zinc-blende BeS (F-43m), substitutional Te impurity at the Be site (TeBe), 1 of 27 replaced by hybrid DFT (HSE06) -> substitutional energy 6.94 eV
BeHg3S4 (I-42m), substitutional Cd impurity at the Hg site (CdHg) (site 1 of 2), 1 of 24 replaced by PET-OMat-S+D3(BJ) (machine-learned potential) -> substitutional energy -0.95 eV
Cr2Ta2C3 (P-1), substitutional W impurity at the Ta site (WTa), 1 of 10 replaced by DFT (LDA) (remark: doubtful: it includes the strain energy of another functional's geometry) -> substitutional energy 1.44 eV
Ga7N3As4 (R3), substitutional O impurity at the N site (ON), 1 of 6 replaced by r²SCAN+D3(BJ) -> substitutional energy -1.16 eV
Ga5Al3P8 (Cm), substitutional S impurity at the P site (SP) (site 4 of 8), 1 of 16 replaced by hybrid DFT (HSE06) (remark: doubtful: it includes the strain energy of another functional's geometry) -> substitutional energy 0.73 eV
Ga4AlN3P2 (C2), substitutional Si impurity at the Ga site (SiGa) (4-fold site), 1 of 12 replaced by PET-OMat-S (machine-learned potential) -> substitutional energy -0.37 eV
Mg5RhCu4 (P4/mmm), substitutional Ag impurity at the Mg site (AgMg) (site 2 of 3), 1 of 20 replaced by DFT (r2SCAN) -> substitutional energy 0.31 eV
CuGaBr4 (I-4), substitutional Cl impurity at the Br site (ClBr), 1 of 20 replaced by DFT (PBEsol) -> substitutional energy -0.24 eV